{"compound": "gaseous RuOCl4", "system": "name: tetrachlorooxoruthenium", "method": "r2SCAN-D4//ωB97X-D3(BJ)", "remark": "not checked against measurements; this method's vertical and adiabatic electronic energies are in an impossible order, so at least one is poor", "IP_vert [eV]": 10.05, "IE_ad (rearranged cation structure) [eV]": 10.31}
{"compound": "tetragonal NbAl₃", "space_group": "I4/mmm, #139", "system": "S in an interstitial position, most favorable position, S surrounded by 3 Al and 2 Nb atoms, supplied by H₂S decomposition with H₂ evolution", "method": "DFT-r2SCAN", "remark": "not checked against measurements", "solution energy E_sol excluding zero-point energy [eV]": 4.07, "dissolution energy including zero-point vibrational energy [eV]": 4.01}
{"compound": "gaseous CHF2Cl", "system": "name: chlorodifluoromethane", "method": "binary-encounter-Bethe (BEB) theory on G0W0 levels//ωB97X-D3(BJ)", "remark": "not checked against measurements", "total electron impact ionisation cross-section at 200 eV [Å²]": 6.32, "total electron impact ionisation cross-section at 500 eV [Å²]": 3.97, "total electron impact ionisation cross-section at 1000 eV [Å²]": 2.47}
{"compound": "nitrogen dangling bond with three Ga neighbours plus an added F atom, near the interface of SiO₂ grown on the polar faces of GaN", "system": "1.1 Å inside GaN from interface 2, SiO₂/GaN on the (0001̄) N face", "method": "HISS", "remark": "one site in one model; one charge is only metastable; a lower structure may be missing; the carrier is trapped on other atoms nearby; the same calculation in HSE06 missed its lab check", "ε(+2/+1) − E_VBM, GaN [eV]": -0.37}
{"compound": "Au", "space_group": "Fm-3m", "system": "Sc on Au's site at the coherent twin boundary on (111)", "method": "r2SCAN (VASP)", "defect relaxation volume away from the fault, in the bulk-like region [Å^3]": 2.0}
{"compound": "crystalline AlSb (F-43m) containing 6.25 Mg_Al impurities per hundred Al sites (1.1×10²¹ cm⁻³)", "system": "ordered neutral dopants, lattice constants fixed at pristine r2SCAN+rVV10 values", "method": "DFT-r2SCAN", "remark": "not checked against measurements", "Δ(E_V − E_F) due to SOC for the undoped host with rigid bands at the same hole concentration p [eV]": 0.159}
{"compound": "a-In-Ga-O (cation ratio In:Ga = 1:1)", "system": "Ga atom (bonded to 5 O at 1.90 to 2.09 Å), pristine, quenched model 6", "method": "DFT-r2SCAN", "remark": "such values missed their lab check; a learned potential made the glass", "quadrupole interaction constant C_Q of the ⁷¹Ga nucleus [MHz]": 15.2, "quadrupolar asymmetry": 0.75}
{"compound": "(111) face of bare rhodium", "system": "ordered monolayer of the thiol C12H10S (R-SH → RS* + ½ H2, R = biphenyl-4-yl), coverage 4.6 molecules nm⁻², 2 per surface cell", "method": "optB88-vdW on rev-vdW-DF2 geometries", "remark": "this kind of calculation missed its lab check; such changes were mostly too negative; noisy by about 0.05 eV", "work function change upon coating [eV]": -2.21}
{"compound": "ZnO", "system": "Rh atom occupying a Zn lattice site, charge 0, spin 3/2, about C3v symmetry, nucleus: O with 3 Zn at 1.96 Å and 1 Rh at 2.12 Å, 2.12 Å from the atom with the most spin, mean of 3 alike", "method": "PBEsol on HSE06 geometries", "¹⁷O A_iso [MHz]": -18.2, "¹⁷O anisotropic HFCC A_aniso (A∥ = A_iso + 2A_aniso) [MHz]": -5.03, "nuclear quadrupole coupling constant of ¹⁷O [MHz]": -0.65, "N↑ − N↓ in the atom's Voronoi cell [electrons]": 0.170}
{"compound": "SiHCl₃* → SiCl₃* + H* on Si-terminated IrSi(011) (b < a < c) with 19.1 Ir nm⁻² preadsorbed", "system": "cell cross-section 1.57 nm^2", "method": "harmonic transition-state theory on r2SCAN+rVV10//rev-vdW-DF2", "remark": "the same calculation in rev-vdW-DF2 missed its lab check on clean surfaces' barriers; may be too fast, as any rise to the separated fragments isn't counted; further bonds break past the saddle", "log10 of the reactive uptake coefficient per gas-surface collision at T = 300 °C": 0.0}
{"compound": "aminated m-HfO₂(001) with 3.8 bridging NH₂/nm² and 3.8 bridging OH/nm²", "system": "O atom (bonded to C, and to Hf of the surface; accepting an H bond from N) of intact adsorbed CO2, adsorption density 0.95 nm⁻²", "method": "r2SCAN ΔSCF on r2SCAN+rVV10 geometries", "remark": "its lab check passed, but had no case like this; the surface is metastable, as it has a lower form; at best metastable, as a reacted form is lower", "O 1s core-level binding energy (CLBE, from the surface's pre-adsorption vacuum level, aligned to one measured peak) [eV]": 535.87, "O 1s CLS relative to the substrate component [eV]": 1.16, "O 1s core-level shift excluding final-state screening, relative to the same line of the substrate [eV]": 0.08, "O 1s final-state shift vs. the substrate line [eV]": 1.08}
{"compound": "aqueous oxidation of the Si-Si bond of SiH(NH2)2-SiH3 (a cluster model of silicon-rich nitride) by peracetic acid", "system": "3 additional explicit water molecules, 1 M etchant, stepwise oxidation", "method": "r2SCAN-D4/SMD//B3LYP-D4", "remark": "this method missed its lab check; the change with temperature is unreliable", "base-10 logarithm of the per-bond Eyring rate in s⁻¹ at 80 °C and an etchant concentration of 1 mol L⁻¹": 7.4}
{"compound": "gaseous MnH(CO)4", "system": "name: tetracarbonylhydridomanganese", "method": "binary-encounter-Bethe (BEB) theory on Hartree-Fock orbitals with an ωB97M-V threshold", "remark": "not checked against measurements", "electron-impact ionization rate constant (Maxwellian EEDF, T_e = 2 eV) [m³/s]": 2.3e-16, "electron-impact ionization rate constant (Maxwellian EEDF, T_e = 3 eV) [m³/s]": 1.8e-15, "electron-impact ionization rate constant (Maxwellian EEDF, T_e = 5 eV) [m³/s]": 1.2e-14, "electron-impact ionization rate constant (Maxwellian EEDF, T_e = 10 eV) [m³/s]": 7.1e-14}
{"compound": "HfSSe (S-Hf-Se from the bottom) on HfSe₂ bilayer in AbC BcA stacking", "system": "stacking listed bottom to top, anions in uppercase, layers strained to a common in-plane lattice constant", "method": "optB86b-vdW", "remark": "not checked against measurements", "valence-band maximum (VBM) vs. vacuum above the slab [eV]": -5.579, "energy of the conduction band bottom with the top-side vacuum level set to zero [eV]": -5.298}
{"compound": "zircon-type HfSiO₄", "system": "pair made of a Hf vacancy defect and a Ti atom occupying a Hf lattice site, charge -1, spin 1/2, about C1 symmetry, nucleus: Si with 4 O at 1.58 to 1.66 Å, 3.21 Å from the atom with the most spin", "method": "r2SCAN on HSE06 geometries", "remark": "this charge is never the stable one", "N↑ − N↓ in the atom's Voronoi cell [electrons]": -0.001}
{"compound": "amorphous phase of Ta₄₅Al₃₀N₂₅", "system": "quenched from the melt", "method": "LDA on PBEsol geometries", "remark": "a learned potential made the glass", "Fermi-level density of states [states/(eV atom)]": 0.44}
{"compound": "(0001) face of beta-Si₃N₄ carrying 6.0 NH₂ sites and 6.0 NH sites per nm²", "system": "band of the bend of NH bonded to two Si (the higher in wavenumber of 2 such; one mode per cell) at the reacting site before the step N-H* + Ru(EtCp)(dmpd) → N-Ru(EtCp)* + Hdmpd (dmpd = 2,4-dimethylpentadienyl), supercell cross-section 1.5 nm²", "method": "rev-vdW-DF2", "remark": "not checked against measurements", "infrared band strength per cell for out-of-plane polarisation [km/mol]": 8.4}
{"compound": "Ru(0001)-(2×2) with 0.25 ML of O in hcp sites", "system": "Cl atom (bonded to Ge; one of 3 alike) of intact adsorbed GeCl4, adsorption density 0.99 nm⁻²", "method": "PBEsol ΔSCF on r2SCAN+rVV10 geometries", "remark": "its lab check passed, but had no case like this; at best metastable, as a reacted form is lower", "Cl 2p3/2 core-level binding energy relative to E_F (calibrated against one experimental peak) [eV]": 199.15}
{"compound": "polar Pca2₁ phase of HfO₂ with 6.25 cat.% Sr and 12.5 cat.% Nb", "system": "at zero stress, single quasirandom Hf₂₆Nb₄Sr₂O₆₄ supercell without domain walls, tensor axes: 1 long axis, 3 along P (P = 0 in fluorite)", "method": "r2SCAN+rVV10", "remark": "not checked against measurements", "piezoelectric coefficient e33 [C/m²]": -1.20, "piezoelectric coefficient e31 [C/m²]": -2.21, "piezoelectric coefficient e32 [C/m²]": -1.80, "piezoelectric coefficient e15 [C/m²]": -0.19, "piezoelectric coefficient e24 [C/m²]": 0.83}
{"compound": "bare AlN(10-10)", "system": "ordered monolayer of the carboxylic acid C13H23F3O2 (R-COOH → RCOO* + H*, R = 12,12,12-trifluorododecyl, H* on a surface anion)", "method": "BEEF-vdW on rev-vdW-DF2 geometries", "remark": "not checked against measurements; a small difference, which magnifies errors", "ΔE_rxn per additional molecule for a coverage change from 2.59 to 3.24 nm⁻² (exothermic if negative) [eV]": -5.5, "ΔE_rxn per additional molecule for a coverage change from 3.24 to 4.32 nm⁻² (exothermic if negative) [eV]": -2.6}
{"compound": "amorphous In-Zn oxide (In:Zn = 5:1)", "system": "O atom (bonded to 4 In; 3.26 Å from the defect) at an O vacancy (charge 0; the missing O was bonded to 3 In; nearest metals In at 1.6 Å, In at 1.9 Å, In at 2.1 Å, In at 3.6 Å and In at 3.6 Å)", "method": "LAK on r2SCAN geometries", "remark": "such values missed their lab check; a learned potential made the glass", "C_Q(¹⁷O) [MHz]": 1.52}
{"compound": "gas-phase dissociation AsMe2(SiMe3)⁺ → AsMe(SiMe3) + CH3⁺", "method": "ωB97M-V//ωB97X-D3(BJ)", "remark": "not checked against measurements", "energy of dissociation at 0 K [eV]": 5.11}
{"compound": "amorphous indium gallium zinc oxide with an atomic ratio of In:Ga:Zn = 1:3:2", "system": "36 Ga atoms, pristine, quenched model 8", "method": "HSE06 on r2SCAN geometries", "remark": "such values missed their lab check; a learned potential made the glass", "absolute gallium-71 quadrupolar coupling C_Q averaged over all gallium atoms [MHz]": 16.8, "average magnitude of C_Q(⁷¹Ga) for the 29 Ga atoms bonded to 4 O [MHz]": 17.6, "average magnitude of C_Q(⁷¹Ga) for the 7 Ga atoms bonded to 5 O [MHz]": 13.2}
{"compound": "PSG with a cation fraction P/(P + Si) of 1/9 (model Si₃₂P₄O₇₄)", "system": "one Kr atom, at one cell's bottleneck, in a ring of 9 Si, 1 P and 10 O atoms, centred 1.37 Å from the nearest atom of the undisturbed glass, closest contact Kr to O 2.73 Å", "method": "transition-state theory on r2SCAN+rVV10", "remark": "not checked against measurements; the glass is a bond-switching model; uncertain by an order of magnitude or more; a real film may be far more permeable", "log10 P at 25 °C for that cell (dilute-gas permeability P in mol/(m·s·Pa))": -40.0, "log10 P at 200 °C for that cell (dilute-gas permeability P in mol/(m·s·Pa))": -30.5, "log10 P at 400 °C for that cell (dilute-gas permeability P in mol/(m·s·Pa))": -25.7, "log10 P at 900 °C for that cell (dilute-gas permeability P in mol/(m·s·Pa))": -20.8}
{"compound": "a-Ga-Zn-O (cation ratio Ga:Zn = 5:1)", "system": "O atom (bonded to 2 Ga and 1 Zn; 2.99 Å from the defect) at an O vacancy holding one H (charge -1; as H on metal; the missing O was bonded to 3 Ga; nearest metals Ga at 1.9 Å, Ga at 2.0 Å, Ga at 2.5 Å, Ga at 2.9 Å and Zn at 3.0 Å)", "method": "LAK on r2SCAN geometries", "remark": "such values missed their lab check; a learned potential made the glass; metals trap two of the electrons; includes a lasting rearrangement of the glass; the sign means little, as η is near 1", "C_Q(¹⁷O) [MHz]": -4.41}
{"compound": "cubic Ta", "space_group": "Im3̄m, #229", "system": "Zr randomly substituted for Ta, defect-to-lattice-site ratio 12.0:100", "method": "DFT-PBEsol", "typical Zr–Zr nearest-neighbor distance [Å]": 3.10, "typical d_NN(Zr→Ta) [Å]": 2.88, "typical Ta–Ta nearest-neighbor distance [Å]": 2.80}
{"compound": "ScN", "space_group": "Fm-3m", "system": "in shear on (111) along [11-2], other stresses relaxed", "method": "DFT-PBEsol", "remark": "past the first instability in r2SCAN", "shear component of the Cauchy stress at an imposed shear strain of 52.5% [GPa]": 41.2}
{"compound": "HfZrO4", "space_group": "Pc", "system": "N on O's site next to Y on Hf's site, an ordered alloy, in its lowest form at each charge", "method": "DD-r2SCAN", "remark": "not checked against measurements", "relaxation volume ΔV_rel of the +3 charge state, Fermi energy at the valence band edge [Å^3]": 14.2, "relaxation volume ΔV_rel of the +3 charge state, Fermi energy at the conduction band edge [Å^3]": 20.7}
{"compound": "reaction Al(CH3)* → Al* + CH3* on Al-terminated Al3Ta(110) precovered with 17.2 Al per nm²", "system": "cell cross-section 1.4 nm^2", "method": "rev-vdW-DF2", "remark": "this method missed its lab check on clean surfaces' barriers; the saddle has no imaginary mode on a rigid slab", "activation energy (E_a) relative to the adsorbed reactant state [eV]": 0.75, "transition-state energy relative to that on the clean surface, both referenced to the gas phase [eV]": 0.05}
{"compound": "heavily doped GaAs (F-43m) with 1.56% substitution of Ga by Zr ([Zr] = 3.4×10²⁰ cm⁻³)", "system": "neutral dopants in a periodic supercell, undoped r2SCAN lattice parameters, without SOC", "method": "TASK on r2SCAN geometries", "remark": "not checked against measurements", "calculated mean energy of the majority-spin Zr d level in the gap relative to the VBM [eV]": 1.37, "calculated bottom of the Zr d level in the majority-spin channel within the bandgap, relative to the valence band maximum [eV]": 1.27, "calculated top of the spin-majority Zr d states within the gap relative to the valence band maximum [eV]": 1.45, "filling of the majority-spin Zr d level in the gap [%]": 50, "Zr-projected weight of the spin-majority Zr d gap state [%]": 70}
{"compound": "gas-phase protolysis WH2Cp2 + CH3C(O)OH → WH(CH3C(O)O)Cp2 + H2", "method": "transition-state theory with Eckart tunneling on r2SCAN-D4//ωB97X-D3(BJ)", "remark": "the same calculation in ωB97M-V missed its lab check on rates", "log₁₀ of the rate coefficient in cm³ molecule⁻¹ s⁻¹ at 100 °C in the high-pressure limit": -35.3, "log₁₀ of the rate coefficient in cm³ molecule⁻¹ s⁻¹ at 200 °C in the high-pressure limit": -30.9, "log₁₀ of the rate coefficient in cm³ molecule⁻¹ s⁻¹ at 300 °C in the high-pressure limit": -28.0, "log₁₀ of the rate coefficient in cm³ molecule⁻¹ s⁻¹ at 400 °C in the high-pressure limit": -25.9}
{"compound": "α-cristobalite SiO2(101) with 2.4 OSiMe3 and 2.4 OH per nm²", "system": "C atom (in a molecule with no bond to the surface; bonded to 2 H, C and Si) of intact adsorbed (3-aminopropyl)triethoxysilane, coverage 0.61 per nm²", "method": "r2SCAN on r2SCAN+rVV10 geometries", "remark": "one of several forms of this termination", "ground-state Bader charge of C [e]": -0.72, "net Bader charge of the core-ionized carbon atom, core-hole charge included [e]": -1.39, "gain in QTAIM electron population of the adsorbate due to the core hole (exaggerates the charge transfer)": 0.08}